{"formula": "GaBiBaO₄", "sg": "No. 11", "xc": "r2SCAN meta-GGA", "elastic tensor component C46 [GPa]": -3.9}
{"formula": "Bi2V3(PO4)6", "sg": "P1", "xc": "r2SCAN+U", "elastic tensor component C44 [GPa]": 45.0, "elastic tensor component C55 [GPa]": 48.7, "elastic tensor component C66 [GPa]": 37.7, "elastic tensor component C14 [GPa]": 8.3, "elastic tensor component C15 [GPa]": -1.2, "elastic tensor component C16 [GPa]": 3.6}
{"formula": "GaK₃Te₃", "sg": "No. 14", "xc": "r2SCAN+rVV10", "elastic tensor component C46 [GPa]": -3.9}
{"formula": "MgYLa₂", "sg": "No. 139", "xc": "r2SCAN meta-GGA", "elastic tensor component C11 [GPa]": 56.7, "elastic tensor component C12 [GPa]": 10.5, "elastic tensor component C13 [GPa]": 25.3, "elastic tensor component C33 [GPa]": 41.9, "elastic tensor component C44 [GPa]": 34.5, "elastic tensor component C66 [GPa]": 21.9}
{"formula": "NiNb₂Se₄S₂", "sg": "No. 12", "xc": "r2SCAN+rVV10", "elastic tensor component C46 [GPa]": -5.3}
{"formula": "AlSc₅", "sg": "No. 65", "xc": "r2SCAN meta-GGA", "elastic tensor component C44 [GPa]": 57.0, "elastic tensor component C55 [GPa]": 56.5, "elastic tensor component C66 [GPa]": 57.4}
{"formula": "GaInZn₄O₇", "sg": "No. 194", "xc": "r2SCAN meta-GGA", "elastic tensor component C11 [GPa]": 239, "elastic tensor component C12 [GPa]": 139, "elastic tensor component C13 [GPa]": 115, "elastic tensor component C33 [GPa]": 263, "elastic tensor component C44 [GPa]": 47.2}
{"formula": "C6H8O4Zn", "sg": "P-1", "xc": "r2SCAN+rVV10", "elastic tensor component C24 [GPa]": -4.2, "elastic tensor component C25 [GPa]": -1.8, "elastic tensor component C26 [GPa]": 7.0, "elastic tensor component C34 [GPa]": -3.6, "elastic tensor component C35 [GPa]": -2.5, "elastic tensor component C36 [GPa]": 3.0}
{"formula": "C18H12N6NiS4", "sg": "P-1", "xc": "r2SCAN+rVV10", "elastic tensor component C45 [GPa]": -2.4, "elastic tensor component C46 [GPa]": -2.9, "elastic tensor component C56 [GPa]": 0.6}
{"formula": "VGaCa₂O₆", "sg": "No. 14", "xc": "r2SCAN meta-GGA", "elastic tensor component C11 [GPa]": 315, "elastic tensor component C12 [GPa]": 126, "elastic tensor component C13 [GPa]": 132, "elastic tensor component C22 [GPa]": 307, "elastic tensor component C23 [GPa]": 128, "elastic tensor component C33 [GPa]": 317}
{"formula": "Zn₂AuLa", "sg": "No. 216", "xc": "r2SCAN meta-GGA", "remark": "elastically unstable", "elastic tensor component C11 [GPa]": 96.3, "elastic tensor component C12 [GPa]": 64.3, "elastic tensor component C44 [GPa]": -11.3}
{"formula": "AgInSe2", "sg": "R3m", "xc": "r2SCAN+rVV10", "elastic tensor component C11 [GPa]": 70.2, "elastic tensor component C12 [GPa]": 54.9, "elastic tensor component C13 [GPa]": 36.0, "elastic tensor component C33 [GPa]": 63.8, "elastic tensor component C44 [GPa]": 7.6, "elastic tensor component C14 [GPa]": -3.4}
{"formula": "ReSc₂B₆", "sg": "No. 55", "xc": "r2SCAN meta-GGA", "elastic tensor component C11 [GPa]": 550, "elastic tensor component C12 [GPa]": 90.9, "elastic tensor component C13 [GPa]": 101, "elastic tensor component C22 [GPa]": 526, "elastic tensor component C23 [GPa]": 107, "elastic tensor component C33 [GPa]": 437}
{"formula": "ZnCrTiP₃O₁₂", "sg": "No. 161", "xc": "r2SCAN+U", "elastic tensor component C11 [GPa]": 261, "elastic tensor component C12 [GPa]": 120, "elastic tensor component C13 [GPa]": 95.5, "elastic tensor component C33 [GPa]": 219, "elastic tensor component C44 [GPa]": 52.8, "elastic tensor component C14 [GPa]": -4.3}
{"formula": "GaInAu₂", "sg": "No. 11", "xc": "r2SCAN meta-GGA", "elastic tensor component C11 [GPa]": 136, "elastic tensor component C12 [GPa]": 86.1, "elastic tensor component C13 [GPa]": 65.8, "elastic tensor component C22 [GPa]": 119, "elastic tensor component C23 [GPa]": 85.8, "elastic tensor component C33 [GPa]": 100}
{"formula": "Y3NS3", "sg": "Pnma", "xc": "r2SCAN meta-GGA", "elastic tensor component C11 [GPa]": 124, "elastic tensor component C12 [GPa]": 42.7, "elastic tensor component C13 [GPa]": 47.5, "elastic tensor component C22 [GPa]": 163, "elastic tensor component C23 [GPa]": 54.5, "elastic tensor component C33 [GPa]": 98.1}
{"formula": "Mn₂Ca₂Si₂C", "sg": "No. 139", "xc": "r2SCAN+rVV10", "elastic tensor component C11 [GPa]": 164, "elastic tensor component C12 [GPa]": 46.4, "elastic tensor component C13 [GPa]": 33.3, "elastic tensor component C33 [GPa]": 110, "elastic tensor component C44 [GPa]": 46.2, "elastic tensor component C66 [GPa]": 83.8}
{"formula": "Al₄CuPtBa₂", "sg": "No. 38", "xc": "r2SCAN meta-GGA", "elastic tensor component C44 [GPa]": 20.8, "elastic tensor component C55 [GPa]": 24.0, "elastic tensor component C66 [GPa]": 55.4}
{"formula": "PdMgSc", "sg": "No. 63", "xc": "r2SCAN meta-GGA", "elastic tensor component C44 [GPa]": 32.0, "elastic tensor component C55 [GPa]": 49.1, "elastic tensor component C66 [GPa]": 29.1}
{"formula": "InPd₆Sb₂", "sg": "No. 189", "xc": "r2SCAN meta-GGA", "elastic tensor component C11 [GPa]": 215, "elastic tensor component C12 [GPa]": 127, "elastic tensor component C13 [GPa]": 119, "elastic tensor component C33 [GPa]": 138, "elastic tensor component C44 [GPa]": 48.7}
{"formula": "Ag₂MgCa₆", "sg": "No. 71", "xc": "r2SCAN meta-GGA", "elastic tensor component C44 [GPa]": 10.4, "elastic tensor component C55 [GPa]": 11.3, "elastic tensor component C66 [GPa]": 13.5}
{"formula": "C₂₀H₁₂Cd₃N₁₄S₆", "sg": "No. 2", "xc": "r2SCAN+rVV10", "elastic tensor component C24 [GPa]": 5.8, "elastic tensor component C25 [GPa]": 1.4, "elastic tensor component C26 [GPa]": -4.1, "elastic tensor component C34 [GPa]": -0.1, "elastic tensor component C35 [GPa]": 7.7, "elastic tensor component C36 [GPa]": -1.3}
{"formula": "Ni₄ScAs₂", "sg": "No. 136", "xc": "r2SCAN meta-GGA", "elastic tensor component C11 [GPa]": 225, "elastic tensor component C12 [GPa]": 131, "elastic tensor component C13 [GPa]": 137, "elastic tensor component C33 [GPa]": 273, "elastic tensor component C44 [GPa]": 75.4, "elastic tensor component C66 [GPa]": 74.1}
{"formula": "Al₃Ga₂O₈", "sg": "No. 12", "xc": "r2SCAN meta-GGA", "elastic tensor component C46 [GPa]": -50.0}